compound	space group	case	method	remark	dissolution enthalpy under solute-saturated conditions [eV]	ΔV [Å³ per solute atom]
Heusler Co<sub>2</sub>MnSi	Fm-3m	dilute point defect C<sub>Si</sub>	DFT-r2SCAN	-	3.42	-0.7
W5Si3	I4/mcm	dilute S solute	DFT-r2SCAN	it replaces W	2.87	-0.2